Calculated properties

Crystal, Symmetry, Functional, Result
Hf5PdRu4, P4/mmm, r2SCAN meta-GGA, optical absorption per unit volume of a small spherical particle in water between 400 and 700 nm 13 μm²/μm³; optical absorption per unit volume of a small spherical particle in water between 700 and 1350 nm 5.6 μm²/μm³
PdPt2Ga6, P-3m1, r2SCAN meta-GGA, formation energy from the elements -0.6 eV atom⁻¹